[the study of a defect (r²SCAN, against HSE06's band edges)] tetragonal lanthanum oxyfluoride, V_{F}: E_f(defect) at E_F = (E_V + E_C)/2 for the most favorable chemical potentials = -0.86 eV
[r2SCAN] tetragonal intermetallic Nb₃Ru in P4/mmm: shear modulus = 80 GPa, modulus of elasticity = 212 GPa
[r2SCAN] orthorhombic PdPt₃Sc₄O₁₄ (palladium platinum scandium oxide) in Pmna, neutral V_{O}: vacancy-induced Δμ_tot = 0.00 μ_B
[r²SCAN+rVV10] rhombohedral Sn₂Ca₃As₂Se₂ in R3̄m: formation enthalpy = -1.37 eV/atom
[r2SCAN] rhombohedral mercury titanate in R3c: formation enthalpy = -2.09 eV/atom
[derived from a search for surface states (r²SCAN+rVV10)] CdAl2Te4 in Pmn21: bulk bandgap retention at the surface with a semilocal functional = 99 %
[r²SCAN+rVV10] KSn2Sb2 in R-3m: magnetic moment = 0.00 μ_B/atom
[r2SCAN] orthorhombic LiCuO₂ (lithium copper oxide) in Cmcm: Wulff-shape surface energy Σγ_hkl A_hkl/ΣA_hkl = 0.56 J m-2, proportion of the equilibrium particle surface occupied by the dominant facet type = 58 %, equilibrium morphology flatness = 2, crystal elongation from the Wulff construction = 2.15, Wulff crystal sphericity = 0.69, formation energy of a 5-nanometer particle = -1.194 eV/atom
[r2SCAN] cubic Ba₂MgMoO₆ (barium magnesium molybdenum oxide) in Fm3̄m: atomic volume = 13.3 Å^3/atom
[r²SCAN+rVV10] Be2SnSiAs4 in P2221: formation enthalpy = -0.25 eV/atom
[r²SCAN+rVV10] tetragonal CdGaAlSe₄ (cadmium gallium aluminum selenide) in I4̄: shear modulus = 22 GPa, modulus of elasticity = 55 GPa
[r2SCAN] cubic LiMg₃₁O₃₂ (lithium magnesium oxide) in Pm3̄m: formation enthalpy = -2.91 eV/atom
[RPBE] L12 GaNi₃ (111) surface, slab: large: ΔE_H (RPBE) = -0.65 eV, ΔE_Cl (RPBE) = -1.12 eV, ΔE_H* − ΔE_Cl* (RPBE) = 0.47 eV
[PBEsol] cubic Hf₄C₃O in Pm3̄m: Wulff-shape surface energy Σγ_hkl A_hkl/ΣA_hkl = 1.77 J m-2, proportion of the equilibrium particle surface occupied by the dominant facet type = 100 %, equilibrium morphology flatness = 1, crystal elongation from the Wulff construction = 1, Wulff crystal sphericity = 0.81, formation energy of a 5-nanometer particle = -1.226 eV/atom
[r2SCAN] Chevrel-phase Mo₆PrSe₈ (112̄0) surface (remark: on (11−20), nearest to Mo and Se): DFT-r2SCAN energy of side-by-side CH₄ dissociation products = 1.15 eV
[r2SCAN] ReB in P-3m1: atomic volume = 10.5 Å^3/atom
[r2SCAN] monoclinic intermetallic AcCoAl (100) surface in C2/m, no spin: vacuum work function = 2.85 eV
[HSE06] tetragonal arsenic(V) oxide in P4₁2₁2: calculated band-gap energy = 3.69 eV
[r²SCAN+rVV10] triclinic Fe₃Al₂Si₃ (iron aluminum silicide) in P1̄: density = 5.34 g cm⁻³, energy relative to competing phases = -13 meV atom⁻¹, energy of cohesion = 4.90 eV/atom
[BEEF-vdW] tetragonal ScNbF₇ (scandium niobium fluoride) in P4₂nm: density = 3.49 g cm⁻³
[r2SCAN] tetragonal intermetallic Sc₃NiPd₂ in P4/mmm, neutral V_{Sc}, Sc-rich: formation enthalpy = 2.21 eV
[r2SCAN] LiZnTlGeP4 in I-4: magnetic moment = 0.00 μ_B/atom
[HSE06+D3] trigonal tungsten sulfoselenide in P3̄m1: formation enthalpy = -0.76 eV/atom
[r²SCAN+rVV10] NdCoGe in P4/nmm (remark: 4f moments left out): magnetic moment = 0.00 μ_B/atom